Computed values

| formula | space group | system | method | remark | result |
|---|---|---|---|---|---|
| one extra Ir atom in amorphous SiC:H containing 42% H | - | q = +1 e, Fermi level in mid-gap, arithmetic mean over the global-minimum sites of the cells | DD-PBE0 on r²SCAN geometries | not checked against measurements; the glass is a bond-switching model | insertion energy relative to an isolated Ir atom -4.86 eV |
| hydroxylated anatase TiO₂(001) at a terminal OH coverage of 4.7 nm⁻² | - | Ti atom (in C2H7O3Ti; bonded to 3 O, and to 2 O of the surface) of the adsorbed product of the step O-Ti(OMe)3* + H2O → O-Ti(OH)(OMe)2* + MeOH (earlier: Ti(OMe)4 monomer binds at O-H and loses OMe as MeOH), adsorbed at an areal density of 0.78/nm² | PBEsol ΔSCF on r²SCAN+rVV10 geometries | its lab check passed, but had no case like this; the real surface's full reconstruction is left out; the product may have lower forms; less sure for a transition metal in a compound | titanium 2p3/2 core-electron binding energy shift (ΔCEBE) from the same level in the substrate -0.35 eV |
| reaction Ti(N(CH3)2)Cl* → Ti(N(CH3)2)* + Cl* on Si/Ti-terminated Ti5Si3(0001) | - | - | harmonic transition-state theory on rev-vdW-DF2 | this method missed its lab check on barriers; the program warned about an electronic state | log10 of the rate constant of the forward reaction in s⁻¹ at 200 °C 8.3; log10 of the rate constant of the forward reaction in s⁻¹ at 300 °C 9.0; log10 of the rate constant of the forward reaction in s⁻¹ at 400 °C 9.5; log10 of the backward rate constant in site⁻¹ s⁻¹ at 300 °C and unit coverages 6.0 |
| (010) YF₃ with one additional YF₃ unit | - | reaction Y(CH3)* + F* + Al(CH3)3(g) → Y(CH3)2* + AlF(CH3)2(g) at the added Y atom (originally bonded to 6 F), in-plane supercell area: 1.66 nm2 | rev-vdW-DF2//r²SCAN+rVV10 | not checked against measurements | reaction energy of the ligand uptake step 0.88 eV |
| O at a subsurface interstitial site of Al-terminated NiAl(100) | - | 7 O adatoms per cell (10.6 nm⁻²), the most weakly bound one moved to its preferred subsurface site no deeper than 2.15 Å while the rest remain adsorbed | r²SCAN+rVV10 on rescaled rev-vdW-DF2 geometries | the same calculation in rev-vdW-DF2 missed its lab check on pure metals; the layer reconstructs the surface, and other reconstructions may be lower; a whole plane shifted sideways, so it may depend on the slab's size; metastable, as a structure with a displaced host atom lies lower; reference state: metastable, as a structure with a displaced host atom lies lower | energy relative to the adsorbed state O* 1.46 eV |
| surface-hydroxylated (0001) α-Al₂O₃ (areal density of bridging OH = 15.3 nm⁻²) | - | C atom (in C2H5Ga; bonded to 2 H, C and Ga) of the adsorbed product of the step O-H* + O-GaEt2* → (O)2GaEt* + C2H6 (earlier: GaEt3 binds at O-H and loses Et as C2H6), adsorbed at an areal density of 0.73/nm² | r²SCAN+rVV10 | the product may have lower forms | internuclear distance of the carbon-hydrogen bond 1.09 angstrom; C-C bond distance 1.53 angstrom; internuclear distance of the carbon-gallium bond 1.96 angstrom; vertical position with respect to the top non-H surface atom prior to adsorption 2.7 angstrom |
| amorphous indium tantalum oxide (In:Ta = 5:1 in atomic ratio) with interstitial hydrogen | - | - | r2SCAN | a learned potential made the glass; not checked against measurements; some of its traps are shallow in r2SCAN, and may ionise in a larger cell | between-site standard deviation of E_OH − E_hydride (charge state -1, OH adjacent to two trapped electrons) 0.47 eV |
| ordered In₀.₁₂₅Al₀.₈₇₅N | Cm | substitutional Pd impurity at the In site, ordered alloy, elemental reference states for all atomic chemical potentials | r²SCAN with HSE06 band edges | not checked against measurements | E_form (E_F at midgap) 3.63 eV; stable charge state q at midgap E_F 0.00 e |
| amorphous 2:1:3 indium-gallium-zinc oxide | - | O atom (bonded to 1 In, 1 Ga and 2 Zn; to 1 Ga and 2 Zn without the defect; 2.61 Å from the defect) at two interstitial H from a split H2 (charge 0; as one H on metal and a hydroxyl; the metals nearest to either H are Zn at 1.7 Å, Zn at 1.8 Å, Zn at 2.2 Å, In at 2.6 Å and In at 2.8 Å) | r2SCAN | not checked against measurements; a learned potential made the glass; with the core hole its sign may differ | initial-state O 1s binding energy relative to the average for oxygen in the defect-free film 0.08 eV; initial-state ΔBE(O 1s) vs. the same atom without the defect -0.09 eV |
| PtSe₂ monolayer on a polar CuBiP₂Se₆ monolayer | - | PtSe₂ on the polar layer's Cu-free face, √3×√3 on 1×1 cells twisted by 30°, polar layer strained to fit with its dipole pointing away from the interface | HSE06 on r²SCAN+rVV10 geometries | not checked against measurements | valence band maximum relative to the vacuum above (at 0.47 of the way from Γ to M in the supercell's folded zone) -6.084 eV; layer-resolved VBM weight (layer 1, numbered bottom to top) 47 %; layer-resolved VBM weight (layer 2, numbered bottom to top) 53 %; conduction band minimum relative to the vacuum above (at 0.71 of the way from Γ to K in the supercell's folded zone) -4.195 eV; layer 1 character of the conduction-band minimum (bottom layer = 1) 9 %; layer 2 character of the conduction-band minimum (bottom layer = 1) 91 % |
| H transfer from adsorbed CH₃OH to the surface, leaving adsorbed CH₂OH, on Ir(111) already bearing 1.9 MeCp ligands per square nanometer | - | periodic surface cell of 1.61 square nanometres | harmonic transition-state theory on optB88-vdW//rev-vdW-DF2 | the same calculation in rev-vdW-DF2 missed its lab check on clean surfaces' barriers; any barrier to entering the layer is left out | log10 of the reactive sticking probability at 300 °C, assuming no blocking by the layer -5.2 |
| amorphous In-Ga-Zn oxide (In:Ga:Zn = 3:1:2) | - | O atom (bonded to 2 In and 2 Zn; 3.16 Å from the defect) at interstitial H (charge +1; as a hydroxyl; nearest metals Zn at 2.5 Å, In at 2.5 Å, In at 2.8 Å, In at 2.9 Å and Ga at 2.9 Å) | r2SCAN | such values missed their lab check; a learned potential made the glass | ¹⁷O QCC (C_Q) -2.92 MHz; EFG tensor asymmetry 0.77 |
| gaseous In(CH3O)2(CH3) | - | - | ωB97X-D3(BJ) | - | dipole moment μ 0.69 D |
| Si3Ge (P-4m2) with Tl on 1.04% of the Si sites (3.8×10²⁰ cm⁻³) | - | ordered alloy, periodic array of neutral dopants, site beside 2 Si and 2 Ge, at the undoped r2SCAN lattice, site symmetry mm2, no spin-orbit coupling | r2SCAN | the same calculation in HSE06 missed its lab check; another form is close in energy, and other methods may prefer it | optical effective mass along c of the undoped host in the rigid-band approximation at the same hole concentration 0.322 m₀; optical mass for E ⊥ c in the rigid-band model of the undoped crystal at matched hole density 0.325 m₀ |
| ZrSiO4 | I41/amd | vacancy of O next to a vacancy of Si, charge -3, spin 1/2, about Cs symmetry, nucleus: Zr with 7 O at 2.00 to 2.36 Å, 3.71 Å from the atom with the most spin | HSE06 | hardly checked against measurements for such a metal; the orbital term is left out, and may be large; the isotropic part lacks core polarization | anisotropic component (A∥ − A_iso)/2 of the ⁹¹Zr hyperfine tensor -7.72 MHz |
| Ga₂O₃ in the amorphous phase | - | 19 O atoms (those within 4 Å of the defect) at an O vacancy with one H 3.0 Å away (charge -1; as H on metal; the missing O was bonded to 3 Ga; the metals nearest to the vacant site are Ga at 1.5 Å, Ga at 1.8 Å, Ga at 2.3 Å, Ga at 3.2 Å and Ga at 3.5 Å) | r2SCAN | not checked against measurements; a learned potential made the glass; metals trap two of the electrons; without the cell's charged background, about 0.2 eV higher per unit of positive charge | mean O 1s ΔBE (initial state, same atoms, defective minus defect-free) -0.01 eV |
| clean Rh(111) | - | surface Rh atom (bonded to 9 Rh, and to Cl and Mo of the adsorbate; 0.1 Å above the adsorbate-free surface's top heavy atom) beside reacted MoOCl4 (split into Cl2MoO (on Rh) and 2 × Cl (on Rh)), adsorbed at an areal density of 1.01/nm² | r²SCAN+rVV10 | other products may be lower | shortest Rh–Rh bond 2.63 angstrom; largest bonded Rh–Rh distance 2.81 angstrom; Rh–Cl(ads) bond length 2.44 angstrom; Rh–Mo(ads) bond length 2.65 angstrom |
| shorted ferroelectric capacitor whose IrO₂(101) electrodes meet the P4mm PbZr₀.₅Ti₀.₅O₃(001) film with their O planes | - | 11 cation planes thick, ending in PbO, ordered alloy, rutile IrO2 strained to fit the film, single domain, planes counted from the interface that the polarization points away from | r²SCAN+rVV10 | not checked against measurements; the electrode is strained by up to 5.9%; an interface reacted | mean cation Bader charge q_Bader in cation plane 7 1.40 e; mean cation Bader charge q_Bader in cation plane 8 2.46 e; mean cation Bader charge q_Bader in cation plane 9 1.40 e; mean cation Bader charge q_Bader in cation plane 10 2.45 e; mean cation Bader charge q_Bader in cation plane 11 1.28 e |
| bare (110) surface of GaSb | - | etch step *Ga + *SbH2 + HCl(g) → *Ga-Cl + SbH3(g) (HCl turning SbH2 into SbH3; once the site has reacted with 2 HCl), lateral cell size: 1.58 nm² | r²SCAN+rVV10 | not checked against measurements; a better way to the gas may need less; a higher saddle may lie on the way; the saddle covers only a later part of the step | effective barrier (largest energy rise from an earlier to a later state along the pathway, including desorption) 1.31 eV |
| ZrB₂ (zirconium boride) | P6/mmm | Mnᵢ migration | r2SCAN | not checked against measurements; may not be converged with the cell's size | highest saddle-point energy along the Mn diffusion path relative to bulk Mn 9.64 eV |
| dissociation of adsorbed MoCl₅ into adsorbed MoCl₄ and Cl on CO-precovered Mo(321) (7.2 CO per nm²) | - | periodic surface cell of 1.11 square nanometres | rev-vdW-DF2 | this method missed its lab check on clean surfaces' barriers; the layer rearranges into a higher form than its reference, and a lower one may exist; it may split as it lands | barrier height from the adsorbed reactant to the transition state 0.17 eV |
| monoclinic hafnium dioxide | - | substitutional Sn impurity at the Hf site next to the Li interstitial, in the q = -1 charge state | r2SCAN | such values missed their lab check | defect-induced change in the 1s binding energy of one oxygen atom 3.0 Å from the center of the defect (initial-state model, relative to the perfect crystal) -0.25 eV; defect-induced change in the 1s binding energy of one oxygen atom 3.1 Å from the center of the defect (initial-state model, relative to the perfect crystal) -0.02 eV; defect-induced change in the 1s binding energy of one oxygen atom 3.3 Å from the center of the defect (initial-state model, relative to the perfect crystal) -0.21 eV; defect-induced change in the 1s binding energy of one oxygen atom 3.4 Å from the center of the defect (initial-state model, relative to the perfect crystal) -0.41 eV; defect-induced change in the 1s binding energy of one oxygen atom 5.7 Å from the center of the defect (initial-state model, relative to the perfect crystal) -0.37 eV |
| O vacancy near the interface of HfO₂ on SiO₂ on Si(110) | - | in a-SiO₂, 1.9 Å from the Si(110)/SiO₂ interface (top Si face, interface 1), site bonded to 2 Si | HSE06 | one site in one model; a metastable level; a nearby site is lower; a lower state of another sort isn't counted; the defect moves or rebonds away from this site; not converged with the cell's size; this method missed its lab check | defect level (+2/+1) above E_V of silicon 0.48 eV; depth of the (+2/+1) transition level below the Si conduction band edge 0.64 eV; +2/+1 CTL referenced to the VBM of amorphous SiO₂ 4.09 eV; depth of the (+2/+1) defect level below the conduction band edge of amorphous SiO₂ 3.39 eV; +2/+1 CTL referenced to the VBM of amorphous HfO₂ 3.34 eV; depth of the (+2/+1) defect level below the conduction band edge of amorphous HfO₂ 2.22 eV |
| first intermediate in the cleavage of the Si–O bond of the SiO₂ cluster model Si(OSiH₃)F₂-OSiH₃ by HF₂⁻ in water | - | 4 further explicit waters, etchant at 1 mol/L, associative path; at this point: adduct | B3LYP-D4/C-PCM | - | Si–O distance to the leaving group 1.672 angstrom |
| reaction of H₃PO₄ with Si(OH)₃–OSi(OSiH₃)₃ (model compound for SiO₂) that cleaves the Si–O linkage in aqueous solution | - | 3 additional explicit water molecules, 1 M etchant, associative pathway, not the lowest path found | r²SCAN-D4/SMD//B3LYP-D4 | this method missed its lab check | Gibbs free energy of activation ΔG‡ at 25 °C for the greatest climb from the reactants or any previously reached minimum 59.6 kJ/mol |
| SiH₂I₂* → SiH₂I* + I* on the Si-terminated TaSi₂(101̄2) surface with 3.9 N(CH₃)₂/nm² preadsorbed | - | periodic surface cell of 1.53 square nanometres | optB88-vdW//rev-vdW-DF2 | the same calculation in rev-vdW-DF2 missed its lab check on clean surfaces' barriers; the layer rearranges into a higher form than its reference, and a lower one may exist; any barrier to entering the layer is left out; only an estimate, as no saddle converged | energy of the activated complex relative to the reactant in the gas phase 0.36 eV |
| interstitial N₂ molecule in amorphous In-Ga-Zn oxide (In:Ga:Zn = 3:2:1) | - | mean over sites beside voids | HSE06 (relaxed in HSE06) | a learned potential made the glass; not checked against measurements; a lower hop is often missed; one hop doesn't show how mobile it is | lowest single-hop migration barrier of N₂ in charge state 0 1.60 eV |
| amorphous Si3N4 with 4.3 NH2 and 4.3 NH per nm² | - | band of the wag of NH2 bonded to Si (one mode per cell) at the reacting site before the step N-H* + HfCl4 → N-HfCl3* + HCl, 1.2 nm² cell | rev-vdW-DF2 | not checked against measurements; one small patch, and a learned potential made the glass | IR intensity per cell with the field normal to the surface 30 km/mol |
| Bi substituted at the Mo position in non-crystalline MoN | - | averaged over sites | RPBE on r²SCAN geometries | not checked against measurements; a learned potential made the glass; only 2 sites gave a value; sites were chosen for an easy hop of the host's atom | binding energy to a neighboring Mo vacancy (positive = attractive) 1.74 eV; jump barrier into an adjacent molybdenum vacancy 0.49 eV |
| V_O near the interface of amorphous SiO₂ deposited on monolayer MoS₂ | - | 8.0 Å into the amorphous SiO2 from interface 1, total charge 0, reaction: Si-Si + a free H atom → Si• + H-Si, or a bridge of H | HISS + transition-state theory with a kT/h prefactor | one path at one site in one model; may include a change elsewhere in the stack; not checked against measurements | log10 k_−1 (k_−1 in s⁻¹, reverse step, ZPE-corrected) at 125 °C -7.7; log10 k_−1 (k_−1 in s⁻¹, reverse step, ZPE-corrected) at 400 °C 1.0 |
| aqueous HF attack on the Si-H bond of SiH₂(SiH₃)-H, a cluster model of silicon, in the presence of H₃O⁺ | - | with 3 extra waters treated explicitly, 1 mol L⁻¹ preassembled etchant, direct pathway involving no adduct | ωB97M-V/SMD//B3LYP-D4 | this method missed its lab check | reactant-complex free energy at 25 °C, referenced to the free reactants 32.4 kJ/mol; ΔG_TS relative to the free reactants at 25 °C (Si–F formed, Si–H broken, 3 H transferred) 99.1 kJ/mol; ΔG(separated reactants → product complex) at 25 °C -44.8 kJ/mol |
| HfO₂/SiO₂/strained-Si₀.₅Ge₀.₅(001) stack (Si in-plane lattice parameter) | - | O atom (bonded to 2 Si at 1.61 Å with an angle of 146°; 2.5 Å into the amorphous SiO2 from the Si0.5Ge0.5/SiO2 interface at the channel's upper face) in a stack | HSE06 | one small model of the interface; the alloy is an ordered stand-in | ground-state IAO charge of O -0.92 e |